DFT results

Task: estimate the r²SCAN result for Ni2 S6 Ta9 (No. 189).
Answer: density 10.66 g/cm³, energy above competing phases -24 meV/atom, cohesive energy 6.65 eV/atom and states at Fermi level 0.33 per eV per atom